Calculated properties

DFT-r2SCAN gives the (1 3 0) face of tetragonal palladium selenide (Pd5Se4) (No. 87) (remark: perhaps lowered by a distortion) a surface energy of 0.42 J/m².